At the r2SCAN+rVV10 level, tetragonal OsGa$_2$ [I4/mmm] shows a magnetic moment of 0.0 μB/atom.

According to r2SCAN, cubic ordered ScIn$_{0.5}$Ga$_{0.5}$ [Fm$\bar{3}$m] has a calculated band gap of 0.0 eV.